DFT results

Compound	System	Method	Remark	Computed mean energy of the minority-spin Bi p level in the gap (above the valence band edge) [eV]	Computed bottom of the minority-spin Bi p level in the gap (above the valence band edge) [eV]	Computed top of the minority-spin Bi p level in the gap (above the valence band edge) [eV]	Filling of the minority-spin Bi p level in the gap [%]	Share on Bi of the minority-spin Bi p level in the gap [%]
Bi-doped 4H-SiC (P6₃mc, 3.0×10²¹ cm⁻³, 6.25% of C sites substituted)	periodic array of neutral dopants, site beside 4 Si (hexagonal), at the undoped r2SCAN lattice, site symmetry 3m, no spin-orbit coupling	DFT-r2SCAN	not checked against measurements; another form is close in energy, and other methods may prefer it; the valence band edge is ill-defined	0.52	-0.030	1.08	100	35